Task: estimate the DFT-r2SCAN result for Ti₀.₆₄Ni₀.₃₆ metallic glass (remark: a learned potential made the glass; this method failed its lab check).
Answer: total thermal conductivity (600 K) 8.40 W/(m K)

Q: What does DFT-r2SCAN give for Ti-Cu metallic glass (50 at.% Cu, balance Ti) (remark: a learned potential made the glass; this method failed its lab check)?
A: The total thermal conductivity (600 K) is 8.93 W/(m K).

Task: estimate the DFT-r2SCAN result for amorphous W80La20 (remark: a learned potential made the glass; the alloy has partly unmixed; this method failed its lab check).
Answer: total thermal conductivity (600 K) 10.3 W/(m K)

Q: What does DFT-r2SCAN give for amorphous Ni55N20Al14B11 (remark: a learned potential made the glass; this method failed its lab check)?
A: The total thermal conductivity (600 K) is 7.53 W/(m K).

Task: estimate the DFT-r2SCAN result for Zr₀.₅Si₀.₃₁Al₀.₁₉ metallic glass (remark: a learned potential made the glass; this method failed its lab check).
Answer: total thermal conductivity (100 K) 1.44 W/(m K), total thermal conductivity (150 K) 2.04 W/(m K), total thermal conductivity (200 K) 2.61 W/(m K), total thermal conductivity (250 K) 3.17 W/(m K), total thermal conductivity (400 K) 4.85 W/(m K) and total thermal conductivity (500 K) 5.99 W/(m K)

Q: What does DFT-r2SCAN give for La-Ti metallic glass (50 at.% Ti, balance La) (remark: a learned potential made the glass; the alloy has partly unmixed; this method failed its lab check)?
A: The total thermal conductivity (600 K) is 10.0 W/(m K).

Task: estimate the DFT-r2SCAN result for Mg₀.₆₁Ta₀.₃₂Ni₀.₀₇ metallic glass (remark: a learned potential made the glass; the alloy has partly unmixed; some cells are partly ordered; this method failed its lab check).
Answer: total thermal conductivity (600 K) 11.2 W/(m K)

Q: What does DFT-r2SCAN give for amorphous Zr54Ni21Cu17Si8 (remark: a learned potential made the glass; this method failed its lab check)?
A: The total thermal conductivity (100 K) is 1.80 W/(m K), the total thermal conductivity (150 K) is 2.52 W/(m K), the total thermal conductivity (200 K) is 3.20 W/(m K), the total thermal conductivity (250 K) is 3.88 W/(m K), the total thermal conductivity (400 K) is 5.88 W/(m K) and the total thermal conductivity (500 K) is 7.22 W/(m K).

Task: estimate the DFT-r2SCAN result for Ni₀.₆₇Zr₀.₃₃ metallic glass (remark: a learned potential made the glass; some cells are partly ordered; this method failed its lab check).
Answer: total thermal conductivity (100 K) 2.08 W/(m K), total thermal conductivity (150 K) 2.91 W/(m K), total thermal conductivity (200 K) 3.69 W/(m K), total thermal conductivity (250 K) 4.43 W/(m K), total thermal conductivity (400 K) 6.63 W/(m K) and total thermal conductivity (500 K) 8.09 W/(m K)

Q: What does DFT-r2SCAN give for a-W₀.₃₅Ni₀.₂₅P₀.₂₅B₀.₁₅ (remark: a learned potential made the glass; this method failed its lab check)?
A: The total thermal conductivity (600 K) is 7.28 W/(m K).

Task: estimate the DFT-r2SCAN result for Zr₀.₆₇Ni₀.₂₆Al₀.₀₇ metallic glass (remark: a learned potential made the glass; this method failed its lab check).
Answer: total thermal conductivity (100 K) 1.93 W/(m K), total thermal conductivity (150 K) 2.70 W/(m K), total thermal conductivity (200 K) 3.45 W/(m K), total thermal conductivity (250 K) 4.18 W/(m K), total thermal conductivity (400 K) 6.44 W/(m K) and total thermal conductivity (500 K) 8.00 W/(m K)

Q: What does DFT-r2SCAN give for a-W-B-N (40 at.% B and 10 at.% N, balance W) (remark: a learned potential made the glass; this method failed its lab check)?
A: The total thermal conductivity (600 K) is 8.13 W/(m K).

Task: estimate the DFT-r2SCAN result for Ti₀.₅₅Al₀.₂₇Nb₀.₁₈ metallic glass (remark: a learned potential made the glass; some cells are partly ordered; this method failed its lab check).
Answer: total thermal conductivity (100 K) 1.82 W/(m K), total thermal conductivity (150 K) 2.58 W/(m K), total thermal conductivity (200 K) 3.29 W/(m K), total thermal conductivity (250 K) 3.98 W/(m K), total thermal conductivity (400 K) 6.07 W/(m K) and total thermal conductivity (500 K) 7.47 W/(m K)

Q: What does DFT-r2SCAN give for Ni-W metallic glass (30 at.% W, balance Ni) (remark: a learned potential made the glass; some cells are partly ordered; this method failed its lab check)?
A: The total thermal conductivity (100 K) is 2.25 W/(m K), the total thermal conductivity (150 K) is 3.24 W/(m K), the total thermal conductivity (200 K) is 4.17 W/(m K), the total thermal conductivity (250 K) is 5.08 W/(m K), the total thermal conductivity (400 K) is 7.80 W/(m K) and the total thermal conductivity (500 K) is 9.62 W/(m K).

Q: What does DFT-r2SCAN give for Ti₀.₇Ca₀.₂₄W₀.₀₆ metallic glass (remark: a learned potential made the glass; the alloy has partly unmixed; this method failed its lab check)?
A: The total thermal conductivity (100 K) is 1.57 W/(m K), the total thermal conductivity (150 K) is 2.21 W/(m K), the total thermal conductivity (200 K) is 2.82 W/(m K), the total thermal conductivity (250 K) is 3.40 W/(m K), the total thermal conductivity (400 K) is 5.16 W/(m K) and the total thermal conductivity (500 K) is 6.36 W/(m K).

Q: What does DFT-r2SCAN give for amorphous Zr29Y27Cu22Ti22 (remark: a learned potential made the glass; this method failed its lab check)?
A: The total thermal conductivity (100 K) is 1.63 W/(m K), the total thermal conductivity (150 K) is 2.29 W/(m K), the total thermal conductivity (200 K) is 2.92 W/(m K), the total thermal conductivity (250 K) is 3.55 W/(m K), the total thermal conductivity (400 K) is 5.45 W/(m K) and the total thermal conductivity (500 K) is 6.75 W/(m K).

Q: What does DFT-r2SCAN give for Zr₀.₇₅Ti₀.₁₈Si₀.₀₇ metallic glass (remark: a learned potential made the glass; some cells are partly ordered; this method failed its lab check)?
A: The total thermal conductivity (100 K) is 1.97 W/(m K), the total thermal conductivity (150 K) is 2.79 W/(m K), the total thermal conductivity (200 K) is 3.58 W/(m K), the total thermal conductivity (250 K) is 4.37 W/(m K), the total thermal conductivity (400 K) is 6.74 W/(m K) and the total thermal conductivity (500 K) is 8.34 W/(m K).

Q: What does DFT-r2SCAN give for amorphous W67Si33 (remark: a learned potential made the glass; this method failed its lab check)?
A: The total thermal conductivity (100 K) is 1.73 W/(m K), the total thermal conductivity (150 K) is 2.46 W/(m K), the total thermal conductivity (200 K) is 3.16 W/(m K), the total thermal conductivity (250 K) is 3.86 W/(m K), the total thermal conductivity (400 K) is 6.01 W/(m K) and the total thermal conductivity (500 K) is 7.48 W/(m K).

Q: What does DFT-r2SCAN give for Zr₀.₆₁W₀.₃₉ metallic glass (remark: a learned potential made the glass; some cells are partly ordered; this method failed its lab check)?
A: The total thermal conductivity (600 K) is 10.8 W/(m K).

Task: estimate the DFT-r2SCAN result for amorphous Mo59Ta41 (remark: a learned potential made the glass; this method failed its lab check).
Answer: total thermal conductivity (100 K) 2.59 W/(m K), total thermal conductivity (150 K) 3.70 W/(m K), total thermal conductivity (200 K) 4.77 W/(m K), total thermal conductivity (250 K) 5.83 W/(m K), total thermal conductivity (400 K) 8.99 W/(m K) and total thermal conductivity (500 K) 11.1 W/(m K)

Q: What does DFT-r2SCAN give for Mo₀.₇₂Ni₀.₂₈ metallic glass (remark: a learned potential made the glass; this method failed its lab check)?
A: The total thermal conductivity (600 K) is 14.4 W/(m K).

Task: estimate the DFT-r2SCAN result for amorphous W55Mo45 (remark: a learned potential made the glass; some cells are partly ordered; this method failed its lab check).
Answer: total thermal conductivity (600 K) 14.0 W/(m K)

Q: What does DFT-r2SCAN give for Ti₀.₅₅La₀.₂₇Nb₀.₁₈ metallic glass (remark: a learned potential made the glass; the alloy has partly unmixed; this method failed its lab check)?
A: The total thermal conductivity (600 K) is 10.3 W/(m K).

Task: estimate the DFT-r2SCAN result for Ni₀.₄₂W₀.₃₅B₀.₁₅P₀.₀₈ metallic glass (remark: a learned potential made the glass; this method failed its lab check).
Answer: total thermal conductivity (100 K) 1.83 W/(m K), total thermal conductivity (150 K) 2.60 W/(m K), total thermal conductivity (200 K) 3.34 W/(m K), total thermal conductivity (250 K) 4.07 W/(m K), total thermal conductivity (400 K) 6.25 W/(m K) and total thermal conductivity (500 K) 7.74 W/(m K)